Computed values

crystal  space group  case  functional  result
In5N4P  R3m  at 10 GPa  WC  mean density of states in a window of roughly ±0.2 eV centred on E_F 0.060 states/eV per atom
SrZnOTe  P63mc  +1.5% biaxial strain in the (10-10) plane  MACE-MPA-0 (machine-learned potential)  volume per atom 24.5 Å³ per atom